* perovskite NaCoF3: r²SCAN+U Néel temperature 77 K, magnetic ordering temperature in the mean-field approximation 109 K, paramagnetic Curie–Weiss temperature -113 K, spin-wave bandwidth 19 meV, fastest spin-wave speed 7.3 km/s, lowest magnon propagation speed 5.8 km/s [expt.: Néel temperature 78 K (approximate, vibrating sample magnetometer), Curie-Weiss temperature -207 K]
* YbMn4Cm3O12 (space group Pm): r²SCAN+U N_5d(E_F) of Yb in states/(eV·Yb atom) 0.016, N_4f(E_F) of Yb in states/(eV·Yb atom) 3.19, N_3d(E_F) of Mn in states/(eV·Mn atom) 0.11, curium 6d projected DOS at the Fermi energy per eV per curium atom 0.004, curium 5f projected DOS at the Fermi energy per eV per curium atom 0.006, N_2p(E_F) of O in states/(eV·O atom) 0.052
* Rb2PbPu3O12 (space group R-3m, No. 166): HSE06 hybrid DFT calculated minimum direct band gap 2.79 eV
* TlMgBr3 (space group Pnma, No. 62): r²SCAN+rVV10 ΔE_hull 0.0 meV/atom, cohesive energy per atom 3.15 eV per atom, ρ 5.53 g/cc, DFT+SOC formation energy -1.386 eV per atom
* Zn5Al (space group Amm2, No. 38): r2SCAN meta-GGA K_0 75 GPa
* BaGaGe (space group P-6m2, No. 187): r2SCAN meta-GGA principal EFG component V_zz at the Ba site -0.09 ×10²¹ V/m², barium electric field gradient (EFG) asymmetry parameter 0.00, magnitude of C_Q(Ba) 0.532 MHz, frequency of the uppermost Ba NQR line 0.266 MHz, principal EFG component V_zz at the Ga site -1.54 ×10²¹ V/m², gallium electric field gradient (EFG) asymmetry parameter 0.00
* Cu2MnTiS4 (space group I-42m, No. 121): r2SCAN meta-GGA linear pressure coefficient of E_g 4.5 meV/GPa, calculated bandgap volume deformation potential α_V -0.35 eV, calculated derivative of the smallest direct gap with respect to ln V -0.54 eV, normalized volume derivative of the magnetic moment, (V/M)(dM/dV) 0.13, hydrostatic bulk modulus 78.6 GPa
* CoTiF6 (space group C2/m, No. 12): r²SCAN+U ΔE_hull 0.0 meV/atom, ρ 3.32 g/cc
* Sc3ZrC2Sb2 (space group P3m1, No. 156): r2SCAN meta-GGA density of states at the Fermi level 0.52 per eV per atom
* Ru2TiSi (space group Fm-3m, No. 225): r2SCAN meta-GGA average Bader charge of Ru -0.88 e, average Bader charge of Ti 1.47 e, average Bader charge of Si 0.29 e
* Ni5Ga (space group C2/m): r2SCAN meta-GGA principal EFG component V_zz at the Ga site -0.74 ×10²¹ V/m², gallium electric field gradient (EFG) asymmetry parameter 0.36, magnitude of C_Q(Ga) 3.04 MHz, frequency of the uppermost Ga NQR line 1.55 MHz
* ZrNiSb (space group Pnma, No. 62): r2SCAN meta-GGA average interband ε₂ between 800 and 2500 nm 27